Computed values

α-SnS (Pnma), -2.25% uniaxial strain along [010]; PET-MAD-S 1.6 (machine-learned potential) (remark: without LO-TO splitting); highest phonon wavenumber at q = 0 (without LO–TO splitting) 278 cm-1
Cu2In (#15), +2.4% biaxial strain in the (010) plane, other dimensions held; CHGNet 0.3.0 (machine-learned potential) (remark: without LO-TO splitting); highest phonon wavenumber at q = 0 (without LO–TO splitting) 142 cm-1
HgZrPd (#129); SevenNet-l3i5 (machine-learned potential) (remark: without LO-TO splitting); highest phonon wavenumber at q = 0 (without LO–TO splitting) 197 cm-1
Ra2LaMoO6 (#225), -1.5% biaxial strain in the (001) plane; PET-MAD-S 1.6 (machine-learned potential) (remark: without LO-TO splitting); highest phonon wavenumber at q = 0 (without LO–TO splitting) 713 cm-1